Q: What does rev-vdW-DF2 give for AlClI$_2$ adsorbed on the Al/Co-terminated CoAl(110) surface (remark: an adsorbate has partly split; some starts fell apart, so it may be short-lived)?
A: The closest Al(ads)–Co(surf) contact is 2.35 Å, the d$_{min}$(Al_ads-Al_surf) is 2.81 Å, the closest I(ads)–Co(surf) contact is 2.55 Å, the closest I(ads)–Al(surf) contact is 3.07 Å, the adsorbate Al–Cl bond length is 2.12 Å and the adsorbate Al–I bond length is 3.15 Å.